Calculated properties

Q: What does harmonic transition-state theory on r2SCAN+rVV10//rev-vdW-DF2 give for dissociation of adsorbed SiHI3 into SiHI2* and I* on Si-terminated NbSi2(10-12) (remark: the same calculation in rev-vdW-DF2 missed its lab check on barriers; the barrier may be too low, as DFT didn't follow the whole path)?
A: The log10 of the reverse rate constant in s⁻¹ at 300 °C, per site at unit coverages is 6.8 and the common logarithm of the reaction probability per molecule striking the surface from the gas at 300 °C is 0.0.

Q: What does HISS give for interstitial O near the interface of amorphous HfO2 on amorphous In3GaZn2O8 (5.8 Å into the amorphous In3GaZn2O8 from interface 2, bonded to 1 O at charge +2, bonded to 1 Ga + 2 In + 1 Zn at charge -2) (remark: one site in one model; includes a wider rearrangement of the stack; the defect moves or rebonds away from this site; not converged with the cell's size; the same calculation in HSE06 missed its lab check)?
A: The U_eff (q = +1) is -0.94 eV.

Task: estimate the r2SCAN on HSE06 geometries result for Fe(i) in α-quartz silicon(IV) oxide (charge +2, spin 2, about C1 symmetry, nucleus: O with 2 Si at 1.64 to 1.68 Å and 1 Fe at 2.31 Å, 2.31 Å from the atom with the most spin) (remark: the sign means little, as η is near 1).
Answer: nuclear quadrupole coupling constant of ¹⁷O 4.64 MHz

Q: What does transition-state theory with Eckart tunneling on CCSD(T)//ωB97X-D3(BJ) give for the gas-phase oxidative addition CuCp + NH3 → CuH(NH2)Cp (remark: the same calculation in ωB97M-V missed its lab check on rates; a large T1 diagnostic; needs a change of spin, so may be far slower; may be far slower at low pressure; the pair may be trapped as a complex; a path in another spin may be far faster; its basis overbinds saddles with such heavy atoms, so the barrier is probably too low)?
A: The log10 of the triplet-channel high-pressure limiting rate coefficient in cm³ molecule⁻¹ s⁻¹ at 100 °C is -44.0, the log10 of the triplet-channel high-pressure limiting rate coefficient in cm³ molecule⁻¹ s⁻¹ at 200 °C is -37.2, the log10 of the triplet-channel high-pressure limiting rate coefficient in cm³ molecule⁻¹ s⁻¹ at 300 °C is -32.7 and the log10 of the triplet-channel high-pressure limiting rate coefficient in cm³ molecule⁻¹ s⁻¹ at 400 °C is -29.4.

Q: What does r2SCAN+rVV10 give for Mo_2 cluster on monolayer MoSe2 (best structure from the search, no reaction with the substrate) (remark: this method missed its lab check; rests on an intact structure that is metastable against reacting with the surface)?
A: The Eb/n relative to isolated adatoms (positive = attractive) is 0.99 eV, the detachment energy of one atom to an isolated adatom is 1.99 eV, the energy per metal atom referenced to the bulk phase of the metal is 4.03 eV and the mean adsorption energy per atom relative to free atoms (positive = exothermic) is 1.96 eV.

Q: What does HSE06 (relaxed in HSE06) give for the N_O defect in a-In-Ga-Zn-O with a cation ratio of In:Ga:Zn = 4:1:1 (remark: a learned potential made the glass; not checked against measurements, and a related check on crystals missed; the sites that gave a value needn't be typical)?
A: The SD over sites of the energy of incorporation from ½N2 into an existing oxygen vacancy (charge +2 before, -1 after, Fermi level at the conduction band edge) is 0.59 eV.

Q: What does r2SCAN give for an O atom (bonded to 2 In and 1 Ga; 2.96 Å from the defect) at an O vacancy (charge +2; the missing O was bonded to 2 In and 1 Zn; nearest metals In at 2.5 Å, Zn at 2.6 Å, In at 2.7 Å, Ga at 3.3 Å and Ga at 3.6 Å) in a-InGaZnO4 at a low density of 4.75 g/cm³ (remark: not checked against measurements; a learned potential made the glass; the structure isn't a minimum in HSE06; includes a lasting rearrangement of the glass; without the cell's charged background, about 0.2 eV higher per unit of positive charge; with the core hole its sign may differ)?
A: The initial-state oxygen 1s core-electron binding energy minus its mean value in the film without defects is 0.28 eV and the initial-state ΔBE(O 1s) vs. the same atom without the defect is 0.34 eV.

Q: What does ωB97X-D3(BJ) give for gaseous TeO2(OH)⁻ (singlet, anion of: hydroxodioxotellurium)?
A: The distance from the Te centre to the nearest ligand O atom is 1.805 angstrom, the maximum Te–O distance (central atom to ligand) is 1.992 angstrom, the smallest angle between two Te–O bonds at the same Te atom is 96 deg and the largest O–Te–O bond angle is 108 deg.

Q: What does DD-r2SCAN + one-dimensional multiphonon theory with HSE06 coupling give for Cd(Ga)–V(N) in wurtzite gallium mononitride (total magnetic moment 1 μB for q = +1 and 0 μB for q = 0) (remark: one charge is never the lowest (negative U); from an extrapolated curve; such values missed their lab check badly, and real capture can be far faster)?
A: The hole capture cross section by direct multiphonon emission at 300 K for the defect in charge state 0 is 5.9e-16 cm².

Task: estimate the r2SCAN+rVV10//rev-vdW-DF2 result for dissociation of adsorbed SiF4 into SiF3* and F* on Si-terminated Mo3Si(110) (remark: the same calculation in rev-vdW-DF2 missed its lab check).
Answer: forward activation barrier from the adsorbed reactant 0.80 eV and saddle-point energy with respect to the gaseous reactant 0.52 eV

Q: What does r2SCAN+rVV10 give for the reaction RuCp2 → C10H9Ru* + H* (by C-H scission; RuCp2 = bis(cyclopentadienyl)ruthenium) at a full inhibitor layer of acetylacetone (enol) (bound by Hacac → C5H7O2* + ½ H2; 2.7 per nm²) on clean (111) surface of copper (1.48 nm² periodic slab model) (remark: the inhibitors move aside, over an unknown barrier)?
A: The net Bader charge of the reacting C atom at the TS is -0.27 e and the net Bader charge of the reacting H atom at the TS is -0.06 e.

Task: estimate the r2SCAN+rVV10 result for Pb-doped polar orthorhombic ZrO2 (Pca2₁) with Pb on 3.12% of cation sites and charge-compensating vacancies on 1.56% of O sites (fully relaxed, single Zr31PbO63 SQS) (remark: not checked against measurements).
Answer: cell parameter a 5.286 angstrom, cell length b 5.056 angstrom and c 5.100 angstrom

Task: estimate the r2SCAN+rVV10 result for the reaction La(NMe2)* + 2 F* → La vacancy + LaF2(NMe2)(g) at a top La atom (originally bonded to 9 F) on LaF3 (0001) (in-plane supercell area: 1.33 nm2) (remark: not checked against measurements).
Answer: energy required for desorption of the etch product 5.99 eV

Task: estimate the r2SCAN result for Y(Zr) in monoclinic zirconium(IV) oxide (charge -1, atom: O with 2 Zr at 2.00 to 2.10 Å and 1 Y at 2.18 Å, 2.2 Å from the defect).
Answer: net Bader charge on O in the ground state -1.31 e and Bader charge difference Δq of O (defective minus pristine crystal) -0.01 e

Q: What does r2SCAN give for Na(Hf) in baddeleyite-type hafnium(IV) oxide (total magnetic moment 1 μB for q = -2 and 0 μB for q = -3) (remark: one charge is never the lowest (negative U); such barriers missed their lab check, and real ones can be far lower)?
A: The classical electron capture barrier at charge -2 from the configuration coordinate diagram is 0.85 eV.

Task: estimate the B3LYP-D4/C-PCM result for the first transition state in the aqueous cleavage of the Si-N bond of Si(NH2)2F-NHSiH3 (a cluster model of silicon nitride) by F⁻ (2 further explicit waters, etchant at 1 mol/L, associative path; at this point: Si-O forms and H transfer).
Answer: silicon–nitrogen separation along the bond to the leaving group 1.721 angstrom, abs(ν_imag) 138 cm⁻¹, length of the forming Si–O bond 2.359 angstrom and angle between the forming bond and the leaving-group bond 79 deg

Task: estimate the r2SCAN result for the O interstitial at the Σ9 [1-10](114) symmetrical tilt boundary in bcc Mo (0.21 nm² of boundary per O atom, tensile test along the boundary normal at T = 0 K, in-plane lattice constants held fixed, 36-site bicrystal, shortest in-plane dimension 4.5 Å, boundary separation 14 Å, zero strain at the length of the solute-free bicrystal).
Answer: distance between the Mo-Mo neighbours that the load stretches most (at the highest stress) 3.21 Å, radius of the largest void, to the nearest nucleus (at the highest stress) 2.2 Å and largest lateral slip between neighbouring atoms (at the highest stress) 0.2 Å

Q: What does DD-RSH-CAM give for Mo(i) in beta-gallium sesquioxide (remark: a lower state may be missing; this method missed its lab check on levels)?
A: The spectral width of the emission at T = 300 K (e⁻ capture, initial q = +5) is 0.72 eV.

Q: What does PBEsol give for a superlattice built from repeated rutile TiO2/SnO2 (100) bilayers (1/3 cation-plane sequence, zero-stress P2 structure, undistorted rutile reference frame) (remark: not checked against measurements; undoped rutile TiO2 comes out much too soft)?
A: The average a-axis polar displacement of titanium atoms is 0.000 angstrom, the average polar displacement of Ti along b is 0.000 angstrom, the mean polar off-centring of titanium along the c axis is 0.202 angstrom and the ionic polarisation using formal charges is 9.4 μC/cm2.

Task: estimate the scalar-relativistic PBE0 result for the Zr–Pb pair (neutral atoms, isolated) (for the lowest-energy unrestricted determinant found) (remark: unlike r2SCAN's).
Answer: N↑ − N↓ at 2.4 Å separation 0.00

Task: estimate the binary-encounter-Bethe (BEB) theory on Hartree-Fock orbitals with an ωB97M-V threshold result for gaseous ReH4 (name: rhenium tetrahydride) (remark: not checked against measurements; Hartree-Fock's electronic state may differ from DFT's).
Answer: total ionisation cross section σ_ion for 10 eV electrons 0.151 Å², total ionisation cross section σ_ion for 12 eV electrons 0.381 Å², total ionisation cross section σ_ion for 15 eV electrons 1.36 Å², total ionisation cross section σ_ion for 20 eV electrons 3.37 Å², total ionisation cross section σ_ion for 30 eV electrons 5.74 Å² and total ionisation cross section σ_ion for 50 eV electrons 7.25 Å²

Q: What does harmonic transition-state theory on rev-vdW-DF2 give for the reaction PF* → F* + P* on Mo/N-terminated β-Mo2N(001) (remark: this method missed its lab check on barriers; the saddle is mainly another motion than the bond's breaking)?
A: The log10(kf/s⁻¹) at 200 °C is 8.1, the log10(kf/s⁻¹) at 300 °C is 8.9, the log10(kf/s⁻¹) at 400 °C is 9.4 and the log10 of the reverse rate constant in s⁻¹ at 300 °C, per site at unit coverages is -1.3.

Task: estimate the DLPNO-CCSD(T)/CBS//B3LYP-D4 plus ωB97M-V/SMD solvation result for the reaction of [Si(OH)(BH3)(SiH3)2]⁻ with H2O2 in water to give [Si(OH)(BH3)(SiH3)(OSiH3)]⁻ and H2O (1 molar in pure water, molecules treated as undissociated, explicit solvent omitted) (remark: checked against only a few measurements).
Answer: free-energy change ΔG from reactants to products at 25 °C -530.2 kJ mol⁻¹

Task: estimate the PBE0-D3(BJ)//ωB97X-D3(BJ) result for the gas-phase dissociative electron attachment e⁻ + SiFCl → SiCl⁻ + F (remark: not checked against measurements).
Answer: 0 K thermochemical limit for the reaction 4.83 eV

Q: What does r2SCAN give for non-polar orthorhombic (Pbcn) HfO2 with Be on 3.12% of the cation sites and compensating vacancies on 1.56% of the O sites (stress-free, one quasi-random Hf31BeO63 cell) (remark: not checked against measurements)?
A: The relative energy (polar Pca2_1 phase = 0) is 22.9 meV per formula unit.

Task: estimate the ωB97M-V//ωB97X-D3(BJ) result for gaseous SiMe2(OH) (name: hydroxodimethylsilicon).
Answer: Si 3p weight in the hole orbital created by vertical ionization 53 %, Si 3s weight in the hole orbital created by vertical ionization 15 %, O 2p weight in the hole orbital created by vertical ionization 10 %, C 2p weight in the hole orbital created by vertical ionization 8 %, H 1s weight in the hole orbital created by vertical ionization 7 % and fraction of the vertically ionized orbital outside the occupied free-atom shells 5 %

Q: What does HSE06 (partly with r2SCAN force constants) + T-matrix and Boltzmann transport give for a vacancy on O's site in MgO [Fm-3m] (charge +2, no free-carrier scattering, 1e20 defects/cm³, 300 K, relaxation-time approximation) (remark: the same calculation in r2SCAN missed its lab check on dopants that give free carriers; the defect's scattering is probably a little low; a lower structure may have been missed; this charge state may not be the stable one)?
A: The frequency below which phonons contribute 50% of κL is 5.6 THz and the MFP at the 50% point of the phonon thermal conductivity accumulation function is 35 nm.

Task: estimate the PBE0-D3(BJ) on r2SCAN+rVV10 geometries result for one Ne atom in amorphous hydrogenated silicon carbonitride (a-SiCN:H) containing 39 at.% hydrogen (Si36N22C28H54 model) (bottleneck ring of one model cell (12 Si, 5 C, 7 N), center-to-nearest-atom distance 1.75 Å in the undisturbed glass, minimum contact distance 2.01 Å (Ne···H)) (remark: not checked against measurements; the glass is a bond-switching model).
Answer: permeation activation energy EP (maximum along the most favorable pathway through the glass, measured from the free gas) 0.72 eV and migration barrier from the lowest-energy site to the highest saddle point on the most favorable path through the glass 0.81 eV

Q: What does ωB97M-V//ωB97X-D3(BJ) give for the gas-phase dissociation Ru(EtCp)Et(CO)⁺ → Ru(EtCp)(CO)⁺ + C2H5 (remark: not checked against measurements)?
A: The dissociation energy (T = 0 K) is 2.25 eV.

Task: estimate the ωB97X-D3(BJ) result for gaseous ReF5 (name: rhenium pentafluoride).
Answer: Re partial atomic charge (Hirshfeld) 0.89 e, minimum Hirshfeld charge on a single F atom -0.25 e, highest Hirshfeld charge on any F atom -0.13 e, Hirshfeld spin density on Re 1.51, min. Hirshfeld spin on one F atom 0.06 and maximum Hirshfeld spin population on a single F atom 0.16

Task: estimate the PBE0-D3(BJ)//ωB97X-D3(BJ) result for gaseous TiF2 (name: titanium difluoride) (remark: not checked against measurements).
Answer: adiabatic ionization potential 7.89 eV, VEA 0.85 eV, electron affinity (adiabatic) 0.84 eV and anion VDE 0.95 eV

Task: estimate the transition-state theory on r2SCAN+rVV10 with PBEsol's prefactor result for a single Ru adatom at a B step (with a triangular microfacet), with In in every third site of its edge, of Ru(0001) (remark: this method missed its lab check on barriers; the adatom is metastable, as it's lower once it enters or rearranges the surface; functionals disagree on its spin; the slab's magnetism may be an artefact; the added element's arrangement is assumed; the prefactor is assumed, and may be tenfold off).
Answer: step-down rate per path via exchange with a step-edge atom at 25 °C 6.1e+06 s⁻¹, step-down rate per path via exchange with a step-edge atom at 100 °C 8.7e+07 s⁻¹, step-down rate per path via exchange with a step-edge atom at 250 °C 1.8e+09 s⁻¹ and step-down rate per path via exchange with a step-edge atom at 400 °C 9.7e+09 s⁻¹